{"compound": "baddeleyite-type hafnium oxide", "system": "Mo_i, net spin 1 μB at charge -3 and 0 μB at charge -4", "method": "r2SCAN", "remark": "one charge is never the lowest (negative U); one charge would lose its carrier to a band; the host also self-traps holes; such energies were too low in their lab check", "vertical emission energy if radiative (hole capture at charge -4) [eV]": 3.90}
{"compound": "beta-silicon nitride", "system": "Ti_i, net spin 2 μB at charge 0 and 1 μB at charge -1, in a metastable form at charge -1", "method": "DD-r2SCAN", "remark": "one charge is never the lowest (negative U); such values missed their lab check", "vertical emission energy if radiative (electron capture at charge 0) [eV]": 0.06, "vertical photoionization energy (electron release from charge -1) [eV]": 1.32, "vertical emission energy if radiative (hole capture at charge -1) [eV]": 5.64, "vertical photoionization energy (hole release from charge 0) [eV]": 6.89}